Computed values

BaAuZn (C2/m) | DFT-r2SCAN | field gradient Vzz (Ba): 3.53 ×10²¹ V/m² | field gradient's asymmetry (Ba): 0.40 | quadrupole coupling size (Ba): 20.1 MHz | highest NQR line (Ba): 10.3 MHz | field gradient Vzz (Zn): 3.86 ×10²¹ V/m² | field gradient's asymmetry (Zn): 0.06
orthorhombic UB2C | DFT-r2SCAN | field gradient Vzz (B): -0.78 ×10²¹ V/m² | field gradient's asymmetry (B): 0.71 | quadrupole coupling size (B): 0.768 MHz | highest NQR line (B): 0.415 MHz | field gradient Vzz (C): 1.46 ×10²¹ V/m² | field gradient's asymmetry (C): 0.66
TiRhAs (P-62m) | DFT-r2SCAN | field gradient Vzz (Ti): -1.89 ×10²¹ V/m² | field gradient's asymmetry (Ti): 0.70 | quadrupole coupling size (Ti): 11.3 MHz | highest NQR line (Ti): 2.29 MHz | field gradient Vzz (Rh): -4.53 ×10²¹ V/m² | field gradient's asymmetry (Rh): 0.54
BiMnIn2S6 (P21/m) | r2SCAN+rVV10 | field gradient Vzz (Bi): -24.6 ×10²¹ V/m² | field gradient's asymmetry (Bi): 0.45 | quadrupole coupling size (Bi): 251 MHz | highest NQR line (Bi): 41.1 MHz | field gradient Vzz (Mn): 2.36 ×10²¹ V/m² | field gradient's asymmetry (Mn): 0.33